First-principles data

Y<sub>3</sub>NiCu<sub>2</sub>Al<sub>3</sub> [P-62m] by HSEsol -> calculated band gap 0.00 eV
HfTi4Te10 [P-3m1] by optB88-vdW -> density of states within about 0.4 eV of the Fermi level 0.504 states/eV per atom
Au3Bi3In2 [Pmmm] by PET-OMat-S (machine-learned potential) -> volume 24.9 Å³/atom
CuAlSeTe [I2<sub>1</sub>2<sub>1</sub>2<sub>1</sub>] by HSE06 -> bulk modulus 58 GPa
SnGeSi<sub>2</sub>O<sub>8</sub> [P-4], nitrogen replacing oxygen (N<sub>O</sub>) (next to 1 Si), 1 in every 16 substituted by HSE06 (remark: doubtful: it includes the strain energy of another functional's geometry) -> substitution energy 4.97 eV
Pt<sub>2</sub>AuZn<sub>7</sub>(11-20) surface [P3m1], 4.3 Å thick by HSE06 -> calculated band gap 0.00 eV
MgYLuNi<sub>9</sub> [R3m] by vdW-DF-cx -> density of states within about 0.4 eV of the Fermi level 1.078 states/eV per atom, largest spin moment on one atom 0.004 μB
Ca3Mg4Y2 [P-3m1], (11-20) surface, 11.0 Å film by MS-B86bl -> work function 3.16 eV